First-principles data

the gas-phase protolysis Sc(Me-amd)Cp2 + HCl → Sc(Me-amd)CpCl + CpH, Me-amd: N,N'-dimethylacetamidinate / ωB97X-D3(BJ) / Sc–C interatomic distance for the bond that reacts in the first reactant: 2.47 angstrom / Mayer's bond order for the reacting scandium-carbon bond in the first-listed reactant: 1.74 / Sc partial charge in the first reactant (Hirshfeld scheme): 0.42 e / reacting H-Cl bond distance in reactant 2: 1.28 angstrom / second-reactant Mayer bond order for the H–Cl bond that undergoes reaction: 0.99
perovskite BaZrO3 with 1 Zn for Zr and 2 Nb for Zr in 8 formula units, lowest arrangement found, stress-free, space group P4/m / DFT-PBEsol (remark: not checked against measurements) / lowest zone-center optical phonon frequency of the 40-atom cell without LO-TO splitting: 35 cm^-1 / maximum optical phonon frequency at Γ (40-atom cell, LO–TO splitting neglected): 802 cm^-1
a-GaZnO (Ga:Zn = 1:1), mean spectrum of 8 random O atoms, pristine structure from quench run 2, 1 eV line broadening, absolute energy scale set by the measured peak of ZnO / r2SCAN with half a core hole (remark: not checked against measurements; a learned potential made the glass) / oxygen K-edge photoabsorption cross section at peak 1 of 2: 0.94 Mb / O K-edge XAS intensity at the top of peak 2 of 2 (as a cross section): 1.06 Mb
zinc-blende ZnSe [F-43m], Sn on Zn's site, charge +2, atom: Se with 3 Zn at 2.55 Å and 1 Sn at 2.56 Å, 2.6 Å from the defect / r2SCAN ΔSCF (remark: such values missed their lab check, which had only other elements) / E_B(Se 3d) − E_B(Se 3d, perfect crystal): 1.26 eV / Se 3d initial-state CLS vs. defect-free bulk: 1.44 eV / final-state contribution to the Se 3d core-level shift relative to the perfect crystal: -0.18 eV
α-cristobalite SiO2(101), 4.9 ≡Si–OH per nm², one impact of a neutral 50 eV Ar atom, impinging normally, impact parameters 0.60 Å (H, 0.1 Å above the top) and 1.31 Å (O, 0.3 Å below the top), slab 0 K, at the peak-force instant for the projectile / r2SCAN+rVV10 on r2SCAN geometries (remark: not checked against measurements; one trajectory, not a mean) / potential energy relative to the slab at rest and the projectile at infinity: 26.82 eV
the reaction Ni(CH2CHCH2)(Cp)* → Ni(cyclo[CCHCHCHCH])(CH2CHCH2)* + H* on Al/Ni-terminated NiAl(110) precovered with 3.0 (Cp) per nm², 1.64 nm² cell / optB88-vdW//rev-vdW-DF2 (remark: the same calculation in rev-vdW-DF2 missed its lab check on clean surfaces' barriers; the clean surface's cell may differ in width) / coverage-induced shift of the transition-state energy from its clean-surface value, both relative to the gas phase: 0.85 eV
amorphous indium gallium zinc oxide with an atomic ratio of In:Ga:Zn = 1:2:1, metal atom (of those within 4 Å) whose 1s level changes most at interstitial H (charge +1) / LAK on r2SCAN geometries (remark: such values missed their lab check; a learned potential made the glass; some sites include a lasting rearrangement of the glass) / absolute ⁷¹Ga C_Q (highest of 9 sites where that metal is Ga): 22.8 MHz / 1σ width of the distribution of ⁷¹Ga quadrupolar coupling magnitudes C_Q over 9 sites where that atom is gallium: 3.6 MHz / site-averaged size of the nuclear quadrupole coupling constant C_Q of ⁷¹Ga over 5 sites with 4 O neighbors: 19.7 MHz / site-averaged size of the nuclear quadrupole coupling constant C_Q of ⁷¹Ga over 4 sites with 5 O neighbors: 16.5 MHz
silicon, selenium at a substitutional site neighboring oxygen in an interstitial position, charge +1, spin 1/2, about Cs symmetry, nucleus: Si with 3 Si at 2.34 Å and 1 Se at 2.43 Å, 4.22 Å from the atom with the most spin / DFT-HSE06 (remark: probably depends on the cell's size; the isotropic part lacks core polarization) / ²⁹Si isotropic hf coupling (A_xx + A_yy + A_zz)/3: -5.62 MHz / anisotropic ²⁹Si hyperfine constant b (A∥ = a + 2b): -7.07 MHz
one F atom on free-standing graphene with a six-atom hole (one ring) whose 6 rim atoms each carry one F, activated complex for permeation / rev-vdW-DF2 on r2SCAN+rVV10 geometries (remark: changing places with one of the sheet's atoms may be far easier; changing places with one of the sheet's atoms is probably far easier; the spin state depends on the k-mesh) / total spin magnetic moment: 0.81 μB
CH2CHCHCH/Rh(100) / rev-vdW-DF2 (remark: this method missed its lab check) / formation energy ΔE_f with respect to gaseous CH4 and H2: 2.58 eV
protolytic ligand substitution of HfI4(g) with CH3C(O)OH(g) that produces Hf(CH3C(O)O)I3(g) and releases HI(g) / ωB97X-D3(BJ) / S(products) − S(reactants) at 298 K and 1 bar: -4.4 J/(mol K) / ZPE correction to ΔH_rxn: -14.9 kJ/mol
hydroxylated bixbyite In2O3(111) with 3.4 bridging OH/nm², reaction O-GaCl2* + H2O → O-GaCl(OH)* + HCl (co-reactant's ligand exchange; following O-H* + GaCl3 → O-GaCl2* + HCl; the grafted Ga is bonded to one O and one OH of the surface), periodic surface cell, 1.78 nm² / r2SCAN+rVV10 (remark: this method missed its lab check on barriers; a lower path may exist; the barrier may be largely the molecule's release from another site) / activation energy with respect to the adsorbed reactant: 1.44 eV / TS energy vs. separated reactants: 0.30 eV / reverse activation barrier with an intermediate as starting state: 0.15 eV / overall reaction barrier, maximum energy rise from any state to a subsequent state, including product desorption: 1.77 eV
gas-phase protolysis Ti(N(CH3)2)2Cl2 + HCOOH → Ti(N(CH3)2)(HCOO)Cl2 + HN(CH3)2 / ωB97M-V//ωB97X-D3(BJ) (remark: this method missed its lab check on transition metals' reaction enthalpies) / ΔH_r(T = 298 K): -38.9 kJ/mol / Gibbs free energy of reaction at 100 °C and 1 bar: -35.6 kJ/mol / Gibbs free energy of reaction at 200 °C and 1 bar: -34.9 kJ/mol / Gibbs free energy of reaction at 300 °C and 1 bar: -34.3 kJ/mol / Gibbs free energy of reaction at 400 °C and 1 bar: -33.7 kJ/mol
the reaction SiH3CH3* → CH3* + SiH3* on Si-terminated NbSi2(10-12) precovered with 16.3 F per nm², 1.53 nm² cell / rev-vdW-DF2 (remark: the layer has a lower arrangement that the search missed; the surface itself rearranges; the layer rearranges into a higher form than its reference, and a lower one may exist; may include a further rebuilding of the surface; a lower path, on which other bonds change too, may exist) / r(C···Si) of the scissile bond in the transition structure: 2.36 angstrom / absolute value of the transition-state imaginary frequency, frozen slab: 423 cm^-1 / net Bader charge of the adsorbate at the transition state: 0.08 e / ΔZPE‡ (forward): -0.02 eV
β-silicon nitride, substitutional hafnium on the silicon site neighboring substitutional hafnium on the silicon site, charge 0, atom: Hf with 5 N at 1.98 to 2.65 Å, part of the defect / PBEsol ΔSCF on r2SCAN geometries (remark: such values missed their lab check, which had only other elements; the frozen core may make Hf's shifts 10 to 20% too large) / Hf 4f XPS chemical shift vs. Hf on the Si site (q = 0): -0.14 eV
gallium nitride, substitutional cadmium on the gallium site neighboring a gallium interstitial, charge +1, spin 1/2, about Cs symmetry, nucleus: Cd with 3 N at 2.05 to 2.21 Å and 1 Ga at 2.43 Å, part of the defect, 2.43 Å from the atom with the most spin / r2SCAN on HSE06 geometries (remark: this charge is never the stable one) / Voronoi spin population of the atom: 0.018 electrons
the gas-phase insertion TaI5 + SiHCl → Ta(SiHClI)I4 / ωB97X-D3(BJ) (remark: the bond is only partly broken in the product) / Ta–I distance in the product (broken bond): 3.00 angstrom / Mayer bond order (MBO) of the cleaved Ta–I bond in the product: 0.50 / newly formed Ta–Si bond distance in the product: 2.56 angstrom / Ta-Si Mayer BO (bond formed, product): 0.88 / newly formed Si–I bond distance in the product: 2.48 angstrom / Si-I Mayer BO (bond formed, product): 0.92
decomposition of surface-bound HCOOH to surface-bound COOH and H on Ir(211) with 12.8 coadsorbed F atoms per nm², cell cross-section 1.09 nm^2 / optB88-vdW//rev-vdW-DF2 (remark: the same calculation in rev-vdW-DF2 missed its lab check on clean surfaces' barriers; the layer rearranges into a higher form than its reference, and a lower one may exist) / activation barrier relative to the adsorbed reactant: 1.50 eV / E_a,rev (from separately adsorbed products): 1.41 eV
polar Pca2₁ Hf0.5Zr0.5O2 containing Ba on 6.25% of cation sites together with compensating O-site vacancies on 3.12% of O sites, (001) thin film under 0% biaxial strain, one quasirandom Hf15Zr15Ba2O62 supercell / DFT-PBEsol (remark: not checked against measurements) / mean static relative permittivity at constant strain: 24.9 / static dielectric constant perpendicular to the film plane at constant strain: 26.9 / average high-frequency dielectric constant ε_∞: 5.26 / static dielectric constant along the long a axis at fixed strain: 22.6 / static dielectric tensor component ε_22 at constant strain: 25.3 / low-frequency dielectric constant along [001], the polar axis, at constant strain: 26.9
amorphous InGaZnO4 (cooled at 270 K/ps), O atom (of a hydroxyl; neighbours Zn at 2.04 Å (which has 5 O), In at 2.22 Å (6 O); H at 0.972 Å; 0.97 Å from the defect) at interstitial H (charge +1; as a hydroxyl; nearest metals Zn at 2.5 Å, Ga at 2.6 Å, In at 2.6 Å, Zn at 2.9 Å and In at 3.1 Å), 1 eV broadening, energy scale calibrated to ZnO's measured peak / r2SCAN with a full core hole (remark: such values missed their lab check; a learned potential made the glass) / oxygen K-edge XAS onset (0.25 Mb cross-section threshold): 532.98 eV / absorption-weighted mean photon energy ⟨E⟩ at the O K edge from 528 to 548 eV: 539.02 eV / energy of the 1st of 2 peaks in the oxygen K-edge X-ray absorption spectrum: 535.6 eV / O K-edge XAS peak position (peak 2 of 2): 537.8 eV
surface step HfBr4* + SiH3* → HfBr3* + SiH3Br* at the Si-terminated (210) surface of HfSi (axes b < c < a) / rev-vdW-DF2 (remark: close to its periodic image, so may depend on the cell's size) / r(Hf···Br) of the scissile bond in the transition structure: 5.23 angstrom / Br-Si bond length in the transition state (forming bond): 2.42 angstrom / absolute value of the transition-state imaginary frequency, frozen slab: 51 cm^-1 / net Bader charge of the adsorbate at the transition state: -0.68 e / ΔZPE‡ (forward): 0.00 eV
2H-tungsten diselenide, substitutional chlorine on the selenium site neighboring hydrogen in an interstitial position, 2H polytype, at the measured lattice, charge 0, Cs symmetry, atom: the defect's H, with 1 W and 1 Cl as neighbours / DFT-r2SCAN / on-site force constant along the stiffest axis (all other atoms fixed): 20.7 eV/Å² / self-force constant along the middle principal axis with the rest of the lattice frozen: 2.22 eV/Å² / smallest eigenvalue of the on-site force-constant matrix with all other atoms held fixed: 1.54 eV/Å² / ΔZPE (H − D, harmonic approximation): 68 meV
bare Cu(111) surface, C atom (bonded to 3 H and C) of intact adsorbed (1,3-cyclohexadiene)(methylcyclopentadienyl)iridium, θ = 0.67 nm⁻² / PBEsol ΔSCF on r2SCAN+rVV10 geometries (remark: not checked against measurements; partly dissociated, with a bond stretched by over 18%) / core-level C 1s binding-energy shift (relative to C bonded to 3 H and C in gaseous Ir(MeCp)(chd), after adding the adsorbate-free surface's work function): -1.00 eV
clean C54-TiSi2(001) slab, Ti atom (bonded to 4 F, and to 2 Si of the surface) of intact adsorbed TiF4, θ = 0.64 nm⁻² / PBEsol ΔSCF on r2SCAN+rVV10 geometries (remark: its lab check passed, but had no case like this; the thin slab distorts; the surface is metastable, as it has a lower form; less sure for a transition metal in a compound) / XPS chemical shift of Ti 2p3/2 from the substrate component: 2.20 eV
bilayer of GaSe-type Ga2SSe (S-Ga-Ga-Se from the bottom) in AbbA AbbA stacking, stacking order: bottom → top, anions: uppercase / optB86b-vdW (remark: not checked against measurements; sensitive to the choice of valence shells) / energy referenced to the AbbA BccB configuration: 68.63 meV per unit cell / interlayer spacing d (between the facing atomic planes): 3.790 angstrom
a-HfO2 with an areal fluorine density of 6.7×10¹⁴ cm⁻², etch step *HfF4 + HF(g) → *HfF4-F + H (on 1 O), where F is shared with Hf (HF splitting its H-F bond), seven-coordinate hafnium site, initial bond distances 1.96, 2.03, 2.03 Å to oxygen and 2.16, 2.18, 2.25, 2.43 Å to fluorine, 1.19 nm² cell / r2SCAN+rVV10 (remark: one patch of a glass that a learned potential made; one site of one small amorphous model; other bonds change too; the product isn't quite the equation's; the surface is metastable, as it has a lower form) / ΔZPE of reaction (separated reactants → product): 0.12 eV
AlN(10-10) passivated with one NH2 group per top-layer Al and one H atom per top-layer N, reaction N-AlMe(OiPr)* + NH2 → N-Al(OiPr)(CH2)* + NH3 (hydrogen abstraction by a radical; following N-H* + AlMe2(OiPr) → N-AlMe(OiPr)* + CH4; the grafted Al is bonded to one N and one NH2 of the surface), slab area 0.93 nm² per cell / transition-state theory on HSE06-D3(BJ)//r2SCAN+rVV10 (remark: not checked against measurements) / log_10 k(100 °C) for barrier crossing by the adsorbed reactant (k in s⁻¹): 9.5
diniobium nitride [P-31m], Cr solute, Δμ_i ≤ 0 and vacancy E_f ≥ 0 as the only bounds on the rich limits, no limits from other compounds / optB86b-vdW on r2SCAN geometries (remark: the same calculation in r2SCAN missed its lab check) / equilibrium activation energy for diffusion by the Nb vacancy mechanism, relative to its most stable site (Nb-rich limit): 5.76 eV / activation energy for Nb-vacancy-mediated diffusion at equilibrium under N-rich conditions, referenced to the most stable site: 4.19 eV
Pca2₁ ZrO2 with Sc on 12.5% and W on 6.25% of the cation sites, zero stress, one Zr26Sc4W2O64 SQS supercell, best unconstrained minimum-energy path found for switching 32 f.u. / r2SCAN+rVV10 / saddle-point volume per cation site: 33.93 Å³ / calculated band gap (at the transition state): 3.04 eV
orthorhombic antipolar Hf0.75Zr0.25O2 (space group No. 61, Pbca) containing magnesium on 3.12% of its cation sites and charge-balancing oxygen vacancies on 1.56% of its O sites, zero stress, one Hf23Zr8MgO63 special quasirandom structure (SQS) / HSE06 on r2SCAN+rVV10 geometries (remark: not checked against measurements) / calculated band gap (counting any defect levels): 5.49 eV
surface reaction HCOOH_ads → COOH_ads + H_ads on Mo(110) with 1.7 × 10¹⁴ cm⁻² of preadsorbed C6H6, cell cross-section 1.75 nm^2 / harmonic transition-state theory on RPBE//rev-vdW-DF2 (remark: the barrier may be too high, as the path starts above the reactants' lowest state; any barrier to entering the layer is left out) / log10 of the unblocked reaction probability per gas-surface encounter at 300 °C (no blocking by the layer): -0.5
a-HfO2 on a-In3GaZn2O8, O atom (bonded to 2 Zn at 1.99 to 2.04 Å, 1 Hf at 2.12 Å and 1 In at 2.22 Å; 2.8 Å from the defect's centre; 1.1 Å into the amorphous In3GaZn2O8 from the interface) at an O vacancy with added NH (charge 0; 0.1 Å into the amorphous In3GaZn2O8 from the interface) in a stack / DFT-HSE06 (remark: one small model of the interface; a lower structure may be missing) / O IAO charge (ground state): -1.06 e